First-principles data

When AuGeIn2Sr (space group I4mm, #107) is calculated with PET-OMAD-S (machine-learned potential) (remark: without LO-TO splitting), the highest optical phonon frequency at Γ is 206 cm⁻¹.
We ran HISS on Fe3Pd4Si (space group I4/mmm, #139) (remark: not the ground state) and found that its total magnetic moment per atom is 0.00 Bohr magnetons per atom.
We ran PBEsol on Hf3N4O2Zr (space group Amm2, #38) and found that its average volume per atom is 17.1 Å^3/atom.
We ran HSE06 on Ga5Al3P8 (space group Amm2) (-2% uniaxial strain along [001]) and found that its calculated electronic band gap is 2.09 eV.
When KFeO3 (space group Pm-3m) (spins up-up-down) is calculated with PBEsol, the total magnetic moment per atom is 0.33 Bohr magnetons per atom.
We ran rigid-ion Morse (force field) on O8Sr2Zr3 (space group C2/m, #12) (at a pressure of 8 GPa) and found that its average volume per atom is 14.8 Å^3/atom.
We ran HSE06+BSE on face-centered cubic argon and found that its median optical transition energy is 12.09 eV.
When Al5BiN3P (space group R3m, #160) is calculated with OFR2 (remark: doubtful: it includes the strain energy of another functional's geometry), the enthalpy of formation is -0.77 eV per atom.
We ran PET-MAD-S 1.6 (machine-learned potential) on BaBr6LaNa (space group P3, #143) (+0.5% biaxial strain parallel to (0001)) and found that its strain energy is 0.206 meV/atom and its average of the two in-plane principal stresses (tension taken as positive) is 0.213 GPa.
When Cd4O8SiSn (space group P3m1, #156) is calculated with HSE06, the average volume per atom is 14.3 Å^3/atom.
When La3OTi (space group Pm-3m, #221) is calculated with SevenNet-0 (machine-learned potential), the enthalpy of formation is -0.97 eV per atom.
We ran TPSSh on HfNaNbO6Sr (space group P4/nmm, #129) and found that its calculated electronic band gap is 2.01 eV.
We ran r2SCAN on AsBiCs4O5 (space group Cm, #8) (in the Cs4BiSbO5 lattice) and found that its calculated smallest direct gap is 2.878 eV.
We ran r2SCAN+D3(BJ) on Cd3MgSe2Te2 (space group P3m1, #156) and found that its calculated electronic band gap is 0.98 eV.
When HfTa (space group Pm-3m, #221) (-1.5% biaxial strain parallel to (001)) is calculated with PBEsol, the minimum optical phonon frequency ω_min at the Γ point (imaginary modes negative) is 141.1 cm⁻¹.
We ran r2SCAN on Pd5CdSb (space group P4/mmm) and found that its average volume per atom is 17.3 Å^3/atom.